At the GGA-PBEsol level, Pd2AuIn (space group No. 123) shows a bulk modulus of 167 GPa.